Computed values

r2SCAN molecular dynamics run on bare Si(100), with buckled dimers (p(2×2)), one impact of a neutral 35 eV Ar atom, incident along the normal, aimed at a point 0.1 Å from the highest Si atom, on a line that passes 0.10 Å from Si at the top and 1.82 Å from Si 1.4 Å below the top, slab at 0 K (remark: not checked against measurements; one trajectory, not a mean) finished: number of the slab's bonds left broken (between the atoms that remain, after relaxing) = 11, number of new bonds in the slab (between the atoms that remain, after relaxing) = 18